Computed values

the aqueous cleavage of the Ge-O bond of GeH3-OH by OH⁻, 3 further explicit waters, etchant at 1 mol/L, associative path | r²SCAN-D4/SMD//B3LYP-D4 (remark: this method missed its lab check) | largest free energy barrier at 25 °C measured from the reactants or any preceding minimum 32.6 kJ mol⁻¹ | decadic logarithm of the Eyring–Polanyi rate per bond in s⁻¹ at 25 °C with etchant at 1 mol dm⁻³ 7.1
RuAl/Hf0.5Zr0.5O2/RuAl capacitor (polar Pca2_1 (001) film, (110) electrodes, short-circuited), 8 cation planes thick, ordered alloy, CsCl-type RuAl strained to fit the film, abrupt single-domain model, polarization counted from cubic fluorite, with 1/2 O added and 1/2 H added for each outermost cation at its top interface, at the bottom electrode | PBEsol on r²SCAN+rVV10 geometries (remark: the same calculation in r2SCAN+rVV10 missed its lab check; includes any change in the interface's bonding) | change in electron Schottky barrier height on polarization reversal (P away from minus toward the electrode) -0.09 eV
hydroxyl-covered (0001) face of alpha-Al2O3 with 15.3 bridged OH groups/nm², band of the Hf-O stretch of O bonded to C and Hf (mixed with the motion of the slab's own bonds; skeletal bend at Al bonded to six O; 2 modes per cell) at the reacting site after the step O-H* + Hf(OMe)4 → O-Hf(OMe)3* + MeOH, lateral cell size 1.4 nm² | DFT-PBEsol (remark: not checked against measurements; the product may have lower forms; less sure, as it couples to atoms that were held; rough, from few k-points) | IIR per cell (in-plane, x + y) 210 km/mol
LaCl3(10-10), reaction La* + 3 Cl* + en(g) → La vacancy + LaCl3(en)(g) (en = ethylenediamine) at a top La atom (originally bonded to 8 Cl), 1.96 nm² cell | RPBE//r²SCAN+rVV10 (remark: not checked against measurements) | overall reaction energy per removed atom 0.70 eV
amorphous TiSi2O6, reaction Ti-O + NH3 → Ti-NH2 + H-O of one molecule with one Ti-O bond, at one 2.18 Å bond picked for a low product, with the attacked Ti bonded to 6 O, and the leaving O to 3 Ti at angles of 92° and 98° to the bond | r²SCAN+rVV10 (remark: barely checked against measurements; a learned potential made the glass; other bonds change too; probably about 0.2 eV too low, to judge by coupled cluster on molecules; the search is unsure in glasses with a metal) | transition-state energy relative to the gas-phase molecule and pristine glass 0.13 eV
Si0.5Ge0.5(100) with mixed Si-OH/Ge-H dimer termination, on alternate sides of the row, etch step (*GeH)(*Si)2Si(OH) + HF(g) → (*GeH)(*Si)SiF(OH) + *SiH (HF breaking the Si-Si back bond), initial Si coordination: O at 1.66, Si at 2.35, Si at 2.37, Ge at 2.47 Å, lateral cell area 1.22 nm² | rev-vdW-DF2//r²SCAN+rVV10 (remark: not checked against measurements; one random arrangement of the alloy) | E_ads before reaction (negative = bound) -0.63 eV | reaction energy from the separated reactants to the product -0.91 eV
Ta(NMe2)5 adsorbed on Ge(100)-(2×1), with one OH and one H on each dimer, and every OH on the same side of the row, coverage 0.78 per nm², reacted: split into TaC8H25N4O (with OH from the surface, unbound) and C2H6N (on Ge), 1 Ta-N bond opened | ωB97M-V//r²SCAN+rVV10 (remark: not checked against measurements; other products may be lower) | reactive adsorption energy from the gas (negative if exothermic) -1.30 eV
Ti-doped In2O3 (Ia-3, 4.8×10²⁰ cm⁻³, 1.56% of In sites substituted), neutral impurity under periodic boundary conditions, site surrounded by 6 O, site-symmetry group 2, cell held at the undoped r2SCAN lattice, without spin-orbit coupling | TASK on r²SCAN geometries (remark: the same calculation in HSE06 missed its lab check; another form is close in energy, and other methods may prefer it) | calculated energy gap change due to doping, between the band edges of host character 0.017 eV